adsorbate-free amorphous HfO2, reaction Ru(tmm)(CO)3 → Ru(tmm)(CO)2* + CO (Ru(tmm)(CO)3 = tricarbonyl(trimethylenemethane)ruthenium) at a full inhibitor layer of (dimethylamino)trimethylsilane (bound by SiMe3(NMe2) → SiC3H9* + C2H6N*; 0.8 per nm²), lateral cell area 1.19 nm², under 10 Pa of gas by transition-state theory on optB88-vdW//r2SCAN+rVV10 (remark: not checked against measurements; one patch of a glass that a learned potential made; with estimated vibrations) → base-10 logarithm of the per-site net rate in s⁻¹ at 150 °C, assuming no competing reactions -7.6, base-10 logarithm of the per-site net rate in s⁻¹ at 250 °C, assuming no competing reactions -6.1, base-10 logarithm of the per-site net rate in s⁻¹ at 350 °C, assuming no competing reactions -5.2